DFT results

r²SCAN molecular dynamics run on amorphous SiO₂ grafted with 4.1 Si-CH₃ per nm², recoil ejection of Si from the surface, single recoil event of 28.22 eV, Si knocked outward at 0° to the surface normal, starting 5.60 Å below the highest atom, 4 Si-O bonds to the substrate, 1.45 nm² supercell at 0 K (remark: a learned potential made the glass) finished: restoring force on the silicon atom at t = 3.97 fs = 12.12 eV/Å, restoring force on the silicon atom at t = 8.38 fs = 4.71 eV/Å, restoring force on the silicon atom at t = 12.32 fs = 6.46 eV/Å, restoring force on the silicon atom at t = 17.44 fs = 6.44 eV/Å, restoring force on the silicon atom at t = 23.29 fs = 6.07 eV/Å, restoring force on the silicon atom at t = 30.13 fs = 5.48 eV/Å